crystal & symmetry & system & theory & remark & result \\
\hline
H4Hg2N2BrCl & No. 25 & +2.4% biaxial strain parallel to (001), zero out-of-plane strain & LAK & - & calculated band gap 2.52 eV \\
V4W3 & R-3m & - & PBEsol & - & volume 14.1 Å³/atom \\
MnCoGa & No. 107 & - & PBEsol & - & bulk modulus 113 GPa \\
BiIn2YTe6 & Cm & - & vdW-DF3-opt1 & doubtful: it includes the strain energy of another functional's geometry & formation energy -0.51 eV/atom \\
scandium dodecaboride & No. 225 & at 3 GPa & WC & - & density of states within about 0.4 eV of the Fermi level 0.079 states/eV per atom \\
PbMg4SSe4 & No. 160 & cell parameters taken from PbCd4SSe4 & HSE06 & - & calculated smallest direct gap 2.244 eV \\
Sc3Ru2Ga & No. 123 & (001) plane strained biaxially by -1% & MACE-MPA-0 (machine-learned potential) & - & volume 17.1 Å³/atom \\
Zr2NbMo3 & R-3m & - & HSE06 & without LO-TO splitting & highest zone-center phonon 318 cm-1 \\
Al4B3P7 & Imm2 & - & r²SCAN & - & volume 16.4 Å³/atom \\
CaS2C2O6F6 & No. 148 & - & HSE06+D3(BJ) & - & calculated smallest direct gap 8.697 eV \\
C4H12Br4FeP & No. 216 & (001) plane strained biaxially by +2% & DSH & - & calculated band gap 6.00 eV \\
C4H2N4S4 & No. 15 & - & HSE06+D3 & - & calculated band gap 4.55 eV \\